{"formula": "LiIn₂Ag", "sg": "#123", "xc": "revTPSS", "remark": "doubtful: it includes the strain energy of another functional's geometry", "mixing enthalpy with respect to Pm-3m LiAg₃ and Pm-3m LiIn₃ [meV per atom]": -28.01}